First-principles data

GGA-PBEsol run on monoclinic Mg4AsPN6 in #8 finished: total (electronic + ionic) dielectric constant = 9.4
GGA-PBEsol run on tetragonal AlAgSiSe4 in #82, uniaxial strain ε = -2% along [001] finished: total (electronic + ionic) dielectric constant = 9.8